{"compound": "amorphous Ga-Zn oxide (Ga:Zn = 2:1)", "system": "Ga atom (bonded to 4 O; 3.20 Å from the defect) at an O vacancy (charge 0; the missing O was bonded to 2 Ga and 1 Zn; nearest metals Ga at 1.5 Å, Ga at 1.6 Å, Zn at 2.4 Å, Zn at 3.1 Å and Ga at 3.2 Å)", "method": "r²SCAN", "remark": "not checked against measurements; a learned potential made the glass; with the core hole its sign may differ", "Ga 1s XPS binding energy shift (initial-state approximation) referenced to the mean of all Ga sites in the defect-free film [eV]": 0.33, "initial-state ΔBE(Ga 1s) vs. the same atom without the defect [eV]": -0.03}
{"compound": "indium gallium oxide (amorphous, 1 In per 5 Ga)", "system": "Ga atom (bonded to 5 O; 3.38 Å from the defect) at interstitial H (charge -1; as a hydroxyl; nearest metals Ga at 2.4 Å, Ga at 2.5 Å, In at 2.6 Å, Ga at 3.0 Å and Ga at 3.1 Å)", "method": "r²SCAN", "remark": "not checked against measurements; a learned potential made the glass; metals trap two of the electrons, and in HSE06 such forms are almost never as stable as charge +1; without the cell's charged background, about 0.2 eV higher per unit of positive charge; with the core hole its sign may differ", "Ga 1s XPS binding energy shift (initial-state approximation) referenced to the mean of all Ga sites in the defect-free film [eV]": -0.22, "initial-state ΔBE(Ga 1s) vs. the same atom without the defect [eV]": 0.02}
{"compound": "indium gallium oxide (amorphous, 1 In per 2 Ga)", "system": "Ga atom (bonded to 5 O; 3.70 Å from the defect) at an O vacancy holding one H (charge -1; as H on metal; the missing O was bonded to 1 In and 3 Ga; nearest metals Ga at 1.4 Å, Ga at 2.0 Å, Ga at 2.3 Å, In at 3.1 Å and Ga at 3.3 Å)", "method": "r²SCAN", "remark": "not checked against measurements; a learned potential made the glass; metals trap two of the electrons, and in HSE06 such forms are almost never as stable as charge +1; without the cell's charged background, about 0.2 eV higher per unit of positive charge; with the core hole its sign may differ", "Ga 1s XPS binding energy shift (initial-state approximation) referenced to the mean of all Ga sites in the defect-free film [eV]": -0.57, "initial-state ΔBE(Ga 1s) vs. the same atom without the defect [eV]": 0.03}